{"compound": "aqueous cleavage of the Si-Sb bond of Si(OH)3-SbH2 (a cluster model of antimony-doped silicon) by HF", "system": "3 further explicit waters, etchant at 1 mol/L, associative path", "method": "ωB97M-V/C-PCM//B3LYP-D4", "remark": "this method missed its lab check", "G(product complex) − G(separated reactants) at 25 °C [kJ/mol]": -84.8}
{"compound": "aniline adsorbed on bare IrO2(110)", "system": "coverage 0.83 per nm², intact", "method": "r²SCAN+rVV10", "remark": "the thin slab distorts", "surface distortion energy [eV]": 0.31, "E_def(adsorbate) [eV]": 0.22, "interaction energy between the distorted adsorbate and distorted surface [eV]": -4.13, "adsorption energy contribution from nonlocal vdW correlation [eV]": -0.68}
{"compound": "Ti(CH3)2(ads) → Ti(CH3)(ads) + CH3(ads) on mixed-terminated (Si/Ti) Ti5Si3(0001)", "method": "harmonic transition-state theory on RPBE//rev-vdW-DF2", "remark": "the program warned about an electronic state", "log₁₀ of the forward rate constant kf (s⁻¹) at 200 °C": 5.2, "log₁₀ of the forward rate constant kf (s⁻¹) at 300 °C": 6.5, "log₁₀ of the forward rate constant kf (s⁻¹) at 400 °C": 7.4, "log10 of the reverse rate constant in s⁻¹ at 300 °C, per site at unit coverages": 3.6}
{"compound": "amorphous In-Ga-Zn oxide (In:Ga:Zn = 1:1:2)", "system": "O atom (bonded to 2 Ga and 1 Zn; 2.86 Å from the defect) at interstitial H (charge -1; as H on metal; nearest metals Ga at 1.7 Å, Zn at 1.8 Å, Zn at 2.3 Å, Ga at 2.4 Å and Ga at 3.5 Å)", "method": "r²SCAN", "remark": "such values missed their lab check; a learned potential made the glass; usually not the lowest form at this charge", "nuclear quadrupole coupling constant C_Q of ¹⁷O [MHz]": 5.37, "EFG asymmetry parameter η": 0.47}